Calculated properties

PtAu8Ag6(10-11) surface (space group #148), 11.7 Å film | HSE | DOS near EF (about ±0.2 eV) 0.216 states/eV per atom
CaNi2Ga2 (space group #129) | mBEEF | DOS near EF (about ±0.2 eV) 0.568 states/eV per atom
VWAsP(100) surface (space group #31), 9.8 Å film | r²SCAN | DOS near EF (about ±0.2 eV) 0.596 states/eV per atom
Mg3Sc3CuGe2 (space group P-62m) | vdW-DF-cx | DOS near EF (about ±0.2 eV) 0.399 states/eV per atom
RhGaO4(110) surface (space group #109), 11.2 Å film | LDA | DOS near EF (about ±0.2 eV) 0.607 states/eV per atom
Sr2InAs2 (space group Cmc21) | optB88-vdW (remark: doubtful) | DOS near EF (about ±0.2 eV) 0.315 states/eV per atom
HfNbPd, (100) film, about 8 Å thick (on the ordered crystal's own axes), with Ni for the outermost Pd | HSE | DOS near EF (about ±0.2 eV) 0.677 states/eV per atom
La4Pd2Ag5 (space group P2/m), (100) surface, 22.1 Å film | r2SCAN+SOC | DOS near EF (about ±0.2 eV) 0.703 states/eV per atom
AuCu3-type YSn3(111) surface (space group #221), 10.7 Å film | r²SCAN (remark: doubtful) | DOS near EF (about ±0.2 eV) 0.631 states/eV per atom
YNi4Ga2Al(11-20) surface (space group #166), 10.0 Å film | HISS | DOS near EF (about ±0.2 eV) 0.378 states/eV per atom
B19 WIr (space group Pmma), (001) surface, 14.4 Å film | GGA-PBEsol | DOS near EF (about ±0.2 eV) 0.788 states/eV per atom
Ge2SnTe4 (space group #12) | optB86b-vdW | DOS near EF (about ±0.2 eV) 0.425 states/eV per atom
Mo2C(010) surface (space group #58), 13.0 Å film | HSE | DOS near EF (about ±0.2 eV) 0.485 states/eV per atom
ZrGe (space group #63) | HSE | DOS near EF (about ±0.2 eV) 0.283 states/eV per atom | mean Fermi speed 4.463 10⁵ m/s
RuRh2(001) surface (space group #139), 5.7 Å film | HSE | DOS near EF (about ±0.2 eV) 0.838 states/eV per atom
Nb2VMo(110) surface (space group #225), 6.7 Å film | GGA-PBEsol | DOS near EF (about ±0.2 eV) 1.248 states/eV per atom
CoIn2(100) surface (space group #70), 3.9 Å film | GGA-PBEsol | DOS near EF (about ±0.2 eV) 0.982 states/eV per atom | maximum atom-resolved spin moment 1.250 μ_B
Au6Ag2In (space group C2/m) | LDA (remark: doubtful) | DOS near EF (about ±0.2 eV) 0.247 states/eV per atom
CoNiCu2 (space group R3m), (11-20) surface, 7.4 Å film | SOGGA | DOS near EF (about ±0.2 eV) 0.969 states/eV per atom | spin polarization ratio near the Fermi energy -61.57 % | maximum atom-resolved spin moment 1.850 μ_B
L21 TiFe2Al | GGA-PBEsol | DOS near EF (about ±0.2 eV) 0.891 states/eV per atom | mean Fermi speed 2.162 10⁵ m/s | spin polarization ratio near the Fermi energy -73.68 % | maximum atom-resolved spin moment 0.584 μ_B
SrCa3Rh(001) surface (space group #2), 21.1 Å film | GGA-PBEsol | DOS near EF (about ±0.2 eV) 0.680 states/eV per atom
Ti4TaRu5 (space group P4/mmm), (110) surface, 8.7 Å film | AM05 | DOS near EF (about ±0.2 eV) 0.721 states/eV per atom
Mg3Y2Au4, (10-10) film, about 8 Å thick (on the ordered crystal's own axes) | HSE | DOS near EF (about ±0.2 eV) 0.416 states/eV per atom
SrPtIn(10-10) surface (space group #189), 6.6 Å film | SOGGA (remark: doubtful) | DOS near EF (about ±0.2 eV) 0.445 states/eV per atom
NbPtGe (space group Pnma), (010) surface, 3.9 Å film | GGA-PBEsol | DOS near EF (about ±0.2 eV) 0.802 states/eV per atom
In2CuAu3Sn3 (space group #156) | r2SCAN+SOC | DOS near EF (about ±0.2 eV) 0.318 states/eV per atom
MnIr3Al2(10-10) surface (space group #164), 7.3 Å film | r²SCAN | DOS near EF (about ±0.2 eV) 0.553 states/eV per atom | spin polarization ratio near the Fermi energy 18.30 % | maximum atom-resolved spin moment 3.723 μ_B
Sc2TiZn3 (space group P4/mmm), (110) surface, 6.9 Å film | GGA-PBEsol | DOS near EF (about ±0.2 eV) 1.181 states/eV per atom
Y3AuAl3Si2(10-10) surface (space group #189), 12.0 Å film | GGA-PBEsol | DOS near EF (about ±0.2 eV) 0.436 states/eV per atom
Ca4Mg(001) surface (space group #114), 7.7 Å film | HSE | DOS near EF (about ±0.2 eV) 0.800 states/eV per atom
YAlC (space group #63) | HISS | DOS near EF (about ±0.2 eV) 0.085 states/eV per atom
Ta4NbGe3(001) surface (space group #140), 11.4 Å film | GGA-PBEsol | DOS near EF (about ±0.2 eV) 0.541 states/eV per atom